DFT (PBEsol) run on Al4NiRh2 (space group R-3m, #166), (0001) surface, 6.7 Å thick film finished: E_vac − EF = 4.26 eV
DFT (r2SCAN) run on PtAu3, (11-20) film, about 7 Å thick ({110} on the underlying cubic axes), with Li for the outermost Au finished: E_vac − EF = 3.31 eV
DFT (PBEsol) run on PdZrSi (space group P-62m, #189), (10-10) surface, 22.8 Å thick film finished: E_vac − EF = 3.35 eV
rVV10 run on Pt2SnVSe8 (space group C2/m, #12), freestanding sheet, 1L finished: E_vac − EF = 5.60 eV
r2SCAN+SOC run on InCuAgHf (space group F-43m, #216), (110) surface, 9.2 Å thick film finished: E_vac − EF = 4.60 eV
optB86b-vdW run on Al3ZnCo2 (space group P4/mmm, #123), (101) surface, 10.9 Å thick film finished: E_vac − EF = 4.32 eV
hybrid DFT (HSE06) run on Mn3Zr3Ge2Si (space group P-62m, #189), (10-10) surface, 11.3 Å thick film (remark: doubtful) finished: E_vac − EF = 3.49 eV
SOGGA run on SnZrS2Te2, antimony atom occupying a sulfur lattice site (next to 2 Sn and 1 Zr) in a sheet, substitution level 1/12 (remark: doubtful) finished: E_vac − EF = 5.25 eV
DFT (PBEsol) run on Mg8Pt2Ni (space group C2/m), (110) surface, 12.8 Å film finished: E_vac − EF = 3.64 eV
DFT (PBEsol) run on AuAg2 (space group Immm), (100) surface, 10.0 Å film finished: E_vac − EF = 4.61 eV
HSEsol+SOC run on SnCoHf2 (space group P21/m, #11), (010) surface, 3.6 Å thick film finished: E_vac − EF = 3.80 eV
DFT (r2SCAN) run on Sc2La2Ge2N (space group I4/mmm, #139), (100) surface, 8.7 Å thick film finished: E_vac − EF = 2.87 eV
r2SCAN+rVV10 run on Ni5V (space group Cmmm, #65), (100) surface, 5.2 Å thick film finished: E_vac − EF = 4.85 eV
DFT (r2SCAN) run on SrPtZn (space group P4/nmm), (100) surface, 8.7 Å film finished: E_vac − EF = 3.16 eV
DFT (LDA) run on NiRb2Sb2 (space group Cmcm, #63), (100) surface, 11.0 Å thick film finished: E_vac − EF = 3.14 eV
DFT (PBEsol) run on MgHfZn (space group P4/nmm), (100) surface, 8.0 Å film finished: E_vac − EF = 3.59 eV
hybrid DFT (HSE06) run on LaTa2Fe3 (space group P4/mmm), (110) surface, 10.7 Å film (remark: doubtful) finished: E_vac − EF = 3.49 eV
r2SCAN+D4 run on AlAu (space group P4/nmm, #129), (001) surface, 21.0 Å thick film finished: E_vac − EF = 4.15 eV
GAM run on copper germanide (space group Pm-3m, #221), (311) surface, 6.6 Å thick film finished: E_vac − EF = 4.29 eV; vs lab value: Cu3Ge (ε1, orthorhombic, Pmmn): work function = 4.47 eV (film, epitaxial on c-plane sapphire, average, calibrated against HOPG, KPFM)
mBEEF run on NiRhNb (space group Amm2, #38), (010) surface, 3.6 Å thick film finished: E_vac − EF = 4.15 eV
hybrid DFT (HSE06) run on Y5SnSe4 (space group I4/m), (100) surface, 9.2 Å film finished: E_vac − EF = 2.84 eV
r2SCAN+rVV10 run on 2H-niobium ditelluride, freestanding sheet, 2-layer slab finished: E_vac − EF = 5.27 eV
DFT (LDA) run on tetragonal IrV, (101) surface, 17.4 Å thick film finished: E_vac − EF = 4.41 eV
DFT (r2SCAN) run on monoclinic Bi2Rh, (001) surface, 12.3 Å thick film finished: E_vac − EF = 4.30 eV
DFT (r2SCAN) run on PtMo4Ta5 (space group P4/mmm, #123), (101) surface, 12.6 Å thick film (remark: doubtful: the cells may differ in a second way, such as a distortion that only some of them made, so their differences needn't come from the stated change) finished: E_vac − EF = 3.77 eV
DFT (LDA) run on Al3Ta2 (space group Fdd2, #43), (100) surface, 9.1 Å thick film finished: E_vac − EF = 4.38 eV
DFT (r2SCAN) run on Y2Ni2Sn, (100) film, about 7 Å thick (on the ordered crystal's own axes), with Ir for the outermost Ni finished: E_vac − EF = 3.06 eV
hybrid DFT (HSE06) run on palladium trifluoride (space group P321, #150), (10-10) surface, 15.6 Å thick film finished: E_vac − EF = 8.66 eV
DFT (PBEsol) run on NbAu4 (space group I4/mmm), (101) surface, 5.7 Å film finished: E_vac − EF = 4.85 eV
MS0 run on Bi2Rh2Sr (space group P21/m, #11), (010) surface, 4.7 Å thick film finished: E_vac − EF = 3.40 eV
DFT (r2SCAN) run on Zn5Co2La (space group Immm, #71), (010) surface, 7.2 Å thick film finished: E_vac − EF = 4.07 eV
HISS run on Ti4NO (space group I41md), (110) surface, 12.3 Å film (remark: doubtful: the cells may differ in a second way, such as a distortion that only some of them made, so their differences needn't come from the stated change) finished: E_vac − EF = 3.26 eV